DFT results

At the HISS + one-dimensional multiphonon theory with HSE06 coupling level, a vacancy of C in 4H-SiC (P63mc) (on the quasi-cubic site of C, net spin 1 μB at charge +1 and 0 μB at charge 0, in a metastable form at charge 0) (remark: a lower electronic state was found; such values missed their lab check badly, and real capture can be far faster) shows a hole-capture cross section of the 0 charge state at 300 K, direct multiphonon process of 1.2e-19 cm².

At the DD-r2SCAN + one-dimensional multiphonon theory with HSE06 coupling level, Ti substituting for Hf (Ti_Hf) in HfO2 (hafnium oxide) (Pca21) (net magnetization 2 μB (q = +2), 1 μB (q = +1)) (remark: the same atoms are lower as another defect; from an extrapolated curve; such values missed their lab check badly, and real capture can be far faster) shows a hole-capture cross section of the +1 charge state at 300 K, direct multiphonon process of 1.2e-16 cm².

At the HSE06 + one-dimensional multiphonon theory level, a C interstitial (C_i) in monoclinic gallium oxide (net magnetization 1 μB (q = -1), 0 μB (q = -2)) (remark: depends on where the coupling is taken; such values missed their lab check badly, and real capture can be far faster) shows a σn (direct multiphonon, 300 K, q = -1) of 1.3e-22 cm², a σn (direct multiphonon, 150 K, q = -1) of 1.2e-23 cm², a σn (direct multiphonon, 450 K, q = -1) of 5.1e-22 cm², an electron trapping coefficient at 300 K via direct multiphonon emission, trap charge state -1 prior to capture of 3e-15 cm³/s and a local Arrhenius activation energy of the electron-capture cross-section σn at about 300 K, trap charge -1 before capture of 0.09 eV.

At the HSE06 + one-dimensional multiphonon theory level, Ga substituting for Si (Ga_Si) in β-silicon nitride (net magnetization 1 μB (q = 0), 0 μB (q = -1)) (remark: from an extrapolated curve; near or past the s-wave limit, so it only shows fast capture; such values missed their lab check badly, and real capture can be far faster) shows a hole-capture cross section of the -1 charge state at 300 K, direct multiphonon process of 2.3e-13 cm², a hole-capture cross section of the -1 charge state at 150 K, direct multiphonon process of 4.8e-13 cm², a hole-capture cross section of the -1 charge state at 450 K, direct multiphonon process of 1.5e-13 cm², a nonradiative hole capture coefficient at 300 K, direct multiphonon emission, for a centre initially in charge state -1 of 2.7e-06 cm³/s and a local Arrhenius activation energy of the cross-section for capturing a hole at charge -1, near 300 K of -0.03 eV.

According to HISS + one-dimensional multiphonon theory with HSE06 coupling, Mg on Si's site in diamond cubic Si (Fd-3m) (net spin 3 μB at charge +1 and 2 μB at charge 0) (remark: the spin is unsure; such values missed their lab check badly, and real capture can be far faster) has a hole-capture cross section of the 0 charge state at 300 K, direct multiphonon process of 8.7e-15 cm².

According to HSE06 + one-dimensional multiphonon theory, a Fe interstitial (Fe_i) in quartz (silica) (P3221) (net magnetization 4 μB (q = 0), 3 μB (q = -1)) (remark: the carrier changes its orbital on the way; one vibration describes it poorly; from an extrapolated curve; such values missed their lab check badly, and real capture can be far faster) has a σn (direct multiphonon, 300 K, q = 0) of 3.1e-14 cm², a σn (direct multiphonon, 150 K, q = 0) of 5.3e-14 cm², a σn (direct multiphonon, 450 K, q = 0) of 2.5e-14 cm², an electron trapping coefficient at 300 K via direct multiphonon emission, trap charge state 0 prior to capture of 5.2e-07 cm³/s and a local Arrhenius activation energy of the electron-capture cross-section σn at about 300 K, trap charge 0 before capture of -0.02 eV.

According to HSE06 + one-dimensional multiphonon theory, Sc on Ga's site next to a vacancy of N in wurtzite GaN (P63mc) (net spin 1 μB at charge +2 and 0 μB at charge +1) (remark: other routes probably dominate; such values missed their lab check badly, and real capture can be far faster) has a σn (direct multiphonon, 300 K, q = +2) of 1.1e-23 cm², a σn (direct multiphonon, 450 K, q = +2) of 6.2e-22 cm², an electron trapping coefficient at 300 K via direct multiphonon emission, trap charge state +2 prior to capture of 2.9e-16 cm³/s and a local Arrhenius activation energy of the electron-capture cross-section σn at about 300 K, trap charge +2 before capture of 0.23 eV.

According to HSE06 + one-dimensional multiphonon theory, N substituting for O (N_O) in InGaZnO4 (IGZO) (P2/m) (ordered cations, at the O site with nearest neighbours 2 Ga + 2 Zn (d_avg = 1.99 Å), spin moment 2 μB in the +3 charge state and 1 μB in the +2 charge state) (remark: one charge is never the lowest (negative U); the spin is unsure; an unsure charge correction; the repulsion is overstated; such values missed their lab check badly, and real capture can be far faster) has a hole-capture cross section of the +2 charge state at 300 K, direct multiphonon process of 4.5e-22 cm², a hole-capture cross section of the +2 charge state at 150 K, direct multiphonon process of 7e-24 cm², a hole-capture cross section of the +2 charge state at 450 K, direct multiphonon process of 3.1e-21 cm², a nonradiative hole capture coefficient at 300 K, direct multiphonon emission, for a centre initially in charge state +2 of 3.7e-15 cm³/s and a local Arrhenius activation energy of the cross-section for capturing a hole at charge +2, near 300 K of 0.13 eV.

At the HISS + one-dimensional multiphonon theory with HSE06 coupling level, a vacancy on the Zr sublattice (V_Zr) in ordered Hf0.5Zr0.5O2 (Pc) (M_tot = 1 μ_B at q = -3, M_tot = 0 μ_B at q = -4, metastable state at q = -4) (remark: one charge is never the lowest (negative U); the host also self-traps holes; from an extrapolated curve; near or past the s-wave limit, so it only shows fast capture; depends on where the coupling is taken; such values missed their lab check badly, and real capture can be far faster) shows a hole-capture cross section of the -4 charge state at 300 K, direct multiphonon process of 1.2e-14 cm².

At the r2SCAN + one-dimensional multiphonon theory with HSE06 coupling level, S on Si's site in zinc-blende SiGe (F-43m) (an ordered alloy, net spin 1 μB at charge +1 and 0 μB at charge 0) (remark: from an extrapolated curve; other routes probably dominate; such values missed their lab check badly, and real capture can be far faster) shows a σn (direct multiphonon, 300 K, q = +1) of 2.3e-18 cm².